Computed values

## Ca₃SbBO₃ (space group No. 194)
the study of doping limits (r2SCAN, against HSE06's band edges) results
Fermi-level limit for hole doping, measured upward from the top of the valence band: -0.16 eV